Computed values

- Na3LaCl6 [R-3], (11-20) surface plane, 3.5 Å thick film: HSE06 VBM depth below vacuum 8.03 eV
- LiBa2AgP2 [P-6m2], (11-20) surface plane, 6.7 Å thick film: r²SCAN+D3(BJ)-ATM+SOC VBM depth below vacuum 2.88 eV
- TlFeBr3 [Pnma], (010) surface plane, 5.7 Å thick film: HSE06 VBM depth below vacuum 6.19 eV
- H3OBr [R3m], atomically thin sheet, 3-layer slab: HSEsol (remark: doubtful) VBM depth below vacuum 8.45 eV
- Cu2HgGeSe2Te2 [Fmm2], (110) surface plane, 14.9 Å thick film: HSE12 VBM depth below vacuum 5.03 eV
- rutile stannic oxide, (101) surface plane, 5.3 Å thick film: HSE06 VBM depth below vacuum 8.39 eV [measured: SnO2 (P42/mnm): ionisation energy 8.6 eV]
- LaAgOSe [P4/nmm], (100) surface plane, 10.2 Å thick film: HSE06 VBM depth below vacuum 4.09 eV
- LaSnSbO6 [P312], (11-20) surface plane, 5.3 Å thick film: r2SCAN VBM depth below vacuum 7.29 eV
- SrPtH4 [Immm], (001) surface plane, 10.5 Å thick film: PBEsol VBM depth below vacuum 5.87 eV
- RbMgBi [P4/nmm], (100) surface plane, 7.4 Å thick film: HSE06 VBM depth below vacuum 3.66 eV
- Rb2HOCl [P21/m], (010) surface, 6.6 Å film: HSE06 VBM depth below vacuum 5.25 eV
- Ba2OsH6 [Fm-3m], (111) surface, 4.6 Å film: N12-SX VBM depth below vacuum 2.92 eV
- Na2LiCoH6 [P-3m1], (11-20) surface, 5.0 Å film: HISS VBM depth below vacuum 6.28 eV
- BiAsSe3, neutral selenium monovacancy (next to 3 Bi) in a sheet, 45 atoms per supercell: HISS+SOC (remark: doubtful) VBM depth below vacuum 5.67 eV
- NiPbF6 [R-3], (10-10) surface plane, 4.5 Å thick film: HISS VBM depth below vacuum 10.67 eV
- RbHgBiBr6 [P312], (11-20) surface plane, 3.7 Å thick film: HSEsol VBM depth below vacuum 7.02 eV
- BaBe2N2 [I4/mcm], (101) surface plane, 4.7 Å thick film: r²SCAN+rVV10 VBM depth below vacuum 2.88 eV
- ZrS2I2 [P-1], atomically thin sheet, 3-layer slab: MS0 VBM depth below vacuum 6.23 eV
- ScInSe2 [R3m], (11-20) surface plane, 3.8 Å thick film: r2SCAN VBM depth below vacuum 5.67 eV
- bismuth selenoiodide (BiSeI) [P21/m], atomically thin sheet, 1L: r²SCAN+D3(BJ) VBM depth below vacuum 6.30 eV [measured: BiSeI (Pnma): ionisation energy 6.3 eV (approximate, BiOI contamination on sample surface)]
- RbSrCl3 [Pnma], (001) surface plane, 7.6 Å thick film: rev-vdW-DF2 VBM depth below vacuum 6.77 eV
- ScInTe3 [Cmc21], atomically thin sheet, 2-layer slab: r²SCAN+rVV10 VBM depth below vacuum 5.43 eV
- LaAuO [P4/nmm], (101) surface plane, 10.6 Å thick film: r²SCAN+D3(BJ)-ATM VBM depth below vacuum 4.22 eV
- LiO2Cl, bromine incorporated on the chlorine sublattice in a sheet, sublattice concentration 1/8: HSE06 (remark: doubtful) VBM depth below vacuum 6.21 eV